First-principles data

clean strained Si(001)-(2×1), ε∥ = −1.5%, neutral N atom on Si's site, 2.29 nm² simulation cell
functional: r2SCAN+rVV10
remark: includes a rearrangement of the surface
mean bond distance from N in the top atomic layer to neighbouring host atoms: 1.81 Å
mean nearest-neighbour N–host distance in the third atomic layer, between dimer rows: 1.83 Å
mean nearest-neighbour N–host distance in the third atomic layer, below a dimer row: 1.94 Å
mean N–host bond length in the fourth atomic layer (between the dimer rows): 1.83 Å
mean nitrogen–host bond length in the fourth atomic layer under a dimer row: 1.81 Å
average N–host bond length for N in the sixth atomic layer: 2.00 Å

clean InAs(110) surface, reaction N (adatom) + As (top layer) → N (top layer) + As (adatom) (incorporation of an adatom), 1.57 nm² simulation cell
functional: r2SCAN+rVV10
mean N–host bond length (N as an adatom): 1.92 Å